DFT results

compound  space group  case  method  remark  result  experiment
rhombohedral Cu3InO2  R-3m  +2.4% biaxial strain in the (0001) plane  PW91  without LO-TO splitting  maximum zone-center phonon frequency (no LO-TO splitting) 600 cm-1  -
rhombohedral Ga3In2As5  R3m  +3% biaxial strain in the (0001) plane  DFT (PBE)  doubtful: the gap is so narrow that the bands may be crossed or inverted  calculated Eg 0.1 eV  Ga0.6In0.4As (alloy, F-43m): band gap 0.9 eV (polycrystal, direct, n-type, extrapolated to 0 K, optical absorption)
orthorhombic PdAsSe  Immm  -  rev-vdW-DF2  -  N(E) within ~0.2 eV of EF 0.603 states/eV per atom  -
hexagonal SnPb  P63/mmc  -  PET-MAD-S 1.6 (machine-learned potential)  -  mean atomic volume 33 Å³ per atom  -
WSTe  -  ultrathin sheet  DFT (PBE)  -  heat of formation -0.4 eV atom⁻¹  -
Tl2Se  -  sheet  DFT-LDA  -  electron affinity 3.5 eV  -
HfMoCSi  R3m  -  DFT (PBE)  doubtful: it includes the strain energy of another functional's geometry  heat of formation -0.4 eV atom⁻¹  -
triclinic SnAgF6  P-1  -  DFT-LDA  -  N(E) within ~0.2 eV of EF 0.629 states/eV per atom  -
cubic Hg2Hf  Fd-3m  -  DFT (PBEsol)  -  min. optical phonon freq. at Γ (imag. as negative) -63.80 cm-1  -
monoclinic Sc2YLaO6  Cm  +2% biaxial strain in the (001) plane, other dimensions held  vdW-DF-cx  -  CBM effective mass 1.50 m_0  -
rhombohedral MnCoBa3O6  R-3c  -  DFT (r2SCAN)  -  largest atomic spin magnetic moment 3.960 μB  -
AgAu2  Immm  -4.5% biaxial strain in the (001) plane  DFT-LDA  -  N(E) within ~0.2 eV of EF 0.277 states/eV per atom; energy relative to the unstrained structure 44.67 meV/atom; average in-plane normal stress (+ tensile, − compressive) -9.096 GPa  -
hexagonal W3Hf2N5  P-6m2  -  rSCAN  -  mean atomic volume 11 Å³ per atom  -
trigonal Co3CdO4  P3m1  -  revPBE  -  largest atomic spin magnetic moment 2.493 μB  -
tetragonal BiNaF2Br2  P4mm  +2% biaxial strain in the (001) plane, other dimensions held  SevenNet-l3i5 (machine-learned potential)  -  min. optical phonon freq. at Γ (imag. as negative) -54.24 cm-1  -
zinc-blende ZnSe  F-43m  +3% biaxial strain in the (111) plane, other dimensions held  GW (G0W0@PBE)  -  calculated lowest direct bandgap 1.704 eV  unstrained ZnSe (cubic, F-43m): band gap 2.8 eV
monoclinic AlGa3P4  Cm  +3% biaxial strain in the (001) plane, other dimensions held  DFT (PBE)  -  mean distance to the closest neighbouring atom 2.418 angstrom; shortest P–neighbor distance in the first coordination shell 2.403 angstrom; longest center-to-vertex distance in the P coordination polyhedron 2.452 angstrom  -
trigonal ScGe2SbS5  P3m1  -  DFT (r2SCAN)  -  calculated Eg 0.8 eV  -
Heusler Co2FeIn  Fm-3m  -  DFT (PBEsol)  doubtful  N(E) within ~0.2 eV of EF 0.341 states/eV per atom; spin polarisation near the Fermi level 23.59 %  -
tetragonal TaAlPb2O6  P4/mmm  -  r²SCAN+rVV10  -  harmonic mean of the directional hole effective masses 0.506 m_0  -
monoclinic Si3Se2O4  C2  -  MACE-MPA-0 (machine-learned potential)  -  heat of formation -1.9 eV atom⁻¹  -
TaNb3N4  P-6m2  +1.5% biaxial strain in the (10-10) plane  DFT (PBEsol)  -  lattice constant c 11.21 angstrom; density 10.05 g/cm3; mean distance to the closest neighbouring atom 2.196 angstrom; shortest N–neighbor distance in the first coordination shell 2.195 angstrom; longest center-to-vertex distance in the N coordination polyhedron 2.225 angstrom; strain component in the direction normal to (10-10) -0.950 %  -
PbGe5  I-4m2  -  PET-MAD-S 1.6 (machine-learned potential)  -  elastic stiffness c44 35.43 GPa; Poisson's ratio from the Hill-averaged bulk and shear moduli 0.276; polycrystalline longitudinal sound velocity 3.905 km/s; speed of sound (shear waves, polycrystal) 2.172 km/s; Debye characteristic temperature from elastic data 243.1 K  -
tetragonal ZrHfPb2O6  P4/mmm  -  DFT (PBEsol)  doubtful: the result may have an error that comes from the set-up or the analysis  CBM effective mass 0.26 m_0  -